DFT results

r²SCAN run on PtAsS [P2₁3, no. 198] finished: Vzz at the As nucleus = 18.0 ×10²¹ V/m², As quadrupolar asymmetry parameter ηQ = 0.00, absolute value of the nuclear quadrupole coupling constant of arsenic = 135 MHz, frequency of the uppermost As NQR line = 67.6 MHz, Vzz at the S nucleus = 4.65 ×10²¹ V/m², S quadrupolar asymmetry parameter ηQ = 0.00
r²SCAN run on Ca-Ag-Ga compound Ca₂Ag₆Ga₃ [P6̄2m, no. 189] finished: Vzz at the Ca nucleus = 0.30 ×10²¹ V/m², Ca quadrupolar asymmetry parameter ηQ = 0.00, absolute value of the nuclear quadrupole coupling constant of calcium = 0.300 MHz, frequency of the uppermost Ca NQR line = 0.064 MHz, Vzz at the Ga nucleus = 4.99 ×10²¹ V/m², Ga quadrupolar asymmetry parameter ηQ = 0.17
r²SCAN run on vanadium platinum germanide (VPtGe) [P2₁/m, no. 11] finished: Vzz at the V nucleus = -0.53 ×10²¹ V/m², V quadrupolar asymmetry parameter ηQ = 0.52, absolute value of the nuclear quadrupole coupling constant of vanadium = 0.668 MHz, frequency of the uppermost V NQR line = 0.139 MHz, Vzz at the Ge nucleus = -8.09 ×10²¹ V/m², Ge quadrupolar asymmetry parameter ηQ = 0.33
r²SCAN run on CuGaOS [P2₁/c, no. 14] finished: Vzz at the Cu nucleus = 3.11 ×10²¹ V/m², Cu quadrupolar asymmetry parameter ηQ = 0.69, absolute value of the nuclear quadrupole coupling constant of copper = 16.6 MHz, frequency of the uppermost Cu NQR line = 8.91 MHz, Vzz at the Ga nucleus = 7.44 ×10²¹ V/m², Ga quadrupolar asymmetry parameter ηQ = 0.61
r²SCAN run on Ca3Fe4P4 [I-43m] finished: Vzz at the P nucleus = -2.96 ×10²¹ V/m², P quadrupolar asymmetry parameter ηQ = 0.00
r²SCAN+rVV10 run on Sr₆TeS₄ [Cmcm, no. 63] finished: Vzz at the Te nucleus = -11.1 ×10²¹ V/m², Te quadrupolar asymmetry parameter ηQ = 0.94
r²SCAN run on CsPaGeO₅ [C2/c, no. 15] finished: Vzz at the Cs nucleus = -10.9 ×10²¹ V/m², Cs quadrupolar asymmetry parameter ηQ = 0.94, absolute value of the nuclear quadrupole coupling constant of cesium = 0.901 MHz, frequency of the uppermost Cs NQR line = 0.175 MHz, Vzz at the Pa nucleus = 65.3 ×10²¹ V/m², Pa quadrupolar asymmetry parameter ηQ = 0.18
r²SCAN run on Ag-Au-Ga compound Ag₂Au₃Ga [C2/c, no. 15] finished: Vzz at the Ag nucleus = -1.70 ×10²¹ V/m², Ag quadrupolar asymmetry parameter ηQ = 0.92, Vzz at the Ga nucleus = 3.97 ×10²¹ V/m², Ga quadrupolar asymmetry parameter ηQ = 0.26, absolute value of the nuclear quadrupole coupling constant of gallium = 16.4 MHz, frequency of the uppermost Ga NQR line = 8.29 MHz
r²SCAN run on Ca-Y-Ni compound CaY₂Ni₉ [R3̄m, no. 166] finished: Vzz at the Ca nucleus = 3.03 ×10²¹ V/m², Ca quadrupolar asymmetry parameter ηQ = 0.00, absolute value of the nuclear quadrupole coupling constant of calcium = 2.99 MHz, frequency of the uppermost Ca NQR line = 0.641 MHz, Vzz at the Y nucleus = 1.23 ×10²¹ V/m², Y quadrupolar asymmetry parameter ηQ = 0.00
r²SCAN+rVV10 run on C22H24La2O16 [P-1] finished: Vzz at the La nucleus = -8.80 ×10²¹ V/m², La quadrupolar asymmetry parameter ηQ = 0.88, absolute value of the nuclear quadrupole coupling constant of lanthanum = 43.9 MHz, frequency of the uppermost La NQR line = 8.62 MHz
r²SCAN run on Ca-Rh-Ga-Sn compound CaRh₂GaSn [P4/nmm, no. 129] finished: Vzz at the Ca nucleus = 0.35 ×10²¹ V/m², Ca quadrupolar asymmetry parameter ηQ = 0.00, absolute value of the nuclear quadrupole coupling constant of calcium = 0.342 MHz, frequency of the uppermost Ca NQR line = 0.073 MHz, Vzz at the Ga nucleus = -1.41 ×10²¹ V/m², Ga quadrupolar asymmetry parameter ηQ = 0.00
r²SCAN run on MoRh4Pt4 [P1] finished: Vzz at the Mo nucleus = -1.19 ×10²¹ V/m², Mo quadrupolar asymmetry parameter ηQ = 0.32, absolute value of the nuclear quadrupole coupling constant of molybdenum = 0.635 MHz, frequency of the uppermost Mo NQR line = 0.187 MHz
r²SCAN run on cobalt titanium telluride (CoTi₃Te₆) [R3̄, no. 148] finished: Vzz at the Co nucleus = 1.32 ×10²¹ V/m², Co quadrupolar asymmetry parameter ηQ = 0.13, absolute value of the nuclear quadrupole coupling constant of cobalt = 13.5 MHz, frequency of the uppermost Co NQR line = 2.88 MHz, Vzz at the Te nucleus = 9.20 ×10²¹ V/m², Te quadrupolar asymmetry parameter ηQ = 0.43
r²SCAN+rVV10 run on CsCdPuS3 [Cmcm] finished: Vzz at the Cs nucleus = 5.18 ×10²¹ V/m², Cs quadrupolar asymmetry parameter ηQ = 0.21, absolute value of the nuclear quadrupole coupling constant of cesium = 0.429 MHz, frequency of the uppermost Cs NQR line = 0.092 MHz, Vzz at the Cd nucleus = -8.87 ×10²¹ V/m², Cd quadrupolar asymmetry parameter ηQ = 0.15
r²SCAN run on Ti-Cu-Zn compound TiCu₃Zn₄ [P4/mmm, no. 123] finished: Vzz at the Ti nucleus = 0.81 ×10²¹ V/m², Ti quadrupolar asymmetry parameter ηQ = 0.00, absolute value of the nuclear quadrupole coupling constant of titanium = 4.83 MHz, frequency of the uppermost Ti NQR line = 1.03 MHz, Vzz at the Zn nucleus = 1.95 ×10²¹ V/m², Zn quadrupolar asymmetry parameter ηQ = 0.26
r²SCAN+rVV10 run on Cs2NaAsCl6 [Fm-3m] finished: Vzz at the Cs nucleus = 0.00 ×10²¹ V/m², Vzz at the Na nucleus = 0.00 ×10²¹ V/m², Vzz at the As nucleus = 0.00 ×10²¹ V/m², Vzz at the Cl nucleus = 13.5 ×10²¹ V/m², Cl quadrupolar asymmetry parameter ηQ = 0.00, absolute value of the nuclear quadrupole coupling constant of chlorine = 26.8 MHz
r²SCAN run on Mn2AsP [Pmma] finished: Vzz at the As nucleus = 2.24 ×10²¹ V/m², As quadrupolar asymmetry parameter ηQ = 0.27, absolute value of the nuclear quadrupole coupling constant of arsenic = 16.9 MHz, frequency of the uppermost As NQR line = 8.54 MHz, Vzz at the P nucleus = 0.60 ×10²¹ V/m², P quadrupolar asymmetry parameter ηQ = 0.23
r²SCAN run on Ti-Ru-Ga compound Ti₂RuGa₂ [P4/mbm, no. 127] finished: Vzz at the Ti nucleus = -2.21 ×10²¹ V/m², Ti quadrupolar asymmetry parameter ηQ = 0.02, absolute value of the nuclear quadrupole coupling constant of titanium = 13.2 MHz, frequency of the uppermost Ti NQR line = 2.83 MHz, Vzz at the Ru nucleus = 10.7 ×10²¹ V/m², Ru quadrupolar asymmetry parameter ηQ = 0.00
r²SCAN+rVV10 run on thallium strontium actinium bromide (TlSrAcBr₆) [P3̄1c, no. 163] finished: Vzz at the Tl nucleus = 3.37 ×10²¹ V/m², Tl quadrupolar asymmetry parameter ηQ = 0.00, Vzz at the Sr nucleus = 1.14 ×10²¹ V/m², Sr quadrupolar asymmetry parameter ηQ = 0.00, absolute value of the nuclear quadrupole coupling constant of strontium = 8.41 MHz, frequency of the uppermost Sr NQR line = 1.40 MHz
r²SCAN+rVV10 run on C₇H₅CuN₄S [P2₁/c, no. 14] finished: Vzz at the Cu nucleus = -6.71 ×10²¹ V/m², Cu quadrupolar asymmetry parameter ηQ = 0.24, absolute value of the nuclear quadrupole coupling constant of copper = 35.7 MHz, frequency of the uppermost Cu NQR line = 18.0 MHz, Vzz at the S nucleus = 22.0 ×10²¹ V/m², S quadrupolar asymmetry parameter ηQ = 0.55
r²SCAN run on Hf2Co3CuAl2 [P3m1] finished: Vzz at the Cu nucleus = -3.27 ×10²¹ V/m², Cu quadrupolar asymmetry parameter ηQ = 0.11, absolute value of the nuclear quadrupole coupling constant of copper = 17.4 MHz, frequency of the uppermost Cu NQR line = 8.71 MHz
r²SCAN run on Fe-Ni-Pd compound FeNi₅Pd₁₂ [Cmmm, no. 65] finished: Vzz at the Fe nucleus = -1.31 ×10²¹ V/m², Fe quadrupolar asymmetry parameter ηQ = 0.24
r²SCAN+rVV10 run on Ba₄OBr₆ [P6₃mc, no. 186] finished: Vzz at the O nucleus = 0.66 ×10²¹ V/m², O quadrupolar asymmetry parameter ηQ = 0.00, absolute value of the nuclear quadrupole coupling constant of oxygen = 0.408 MHz, frequency of the uppermost O NQR line = 0.123 MHz
r²SCAN run on Y-Ni-In compound Y₃Ni₄In₂ [C2/m, no. 12] finished: Vzz at the In nucleus = 16.6 ×10²¹ V/m², In quadrupolar asymmetry parameter ηQ = 0.06, absolute value of the nuclear quadrupole coupling constant of indium = 309 MHz, frequency of the uppermost In NQR line = 51.5 MHz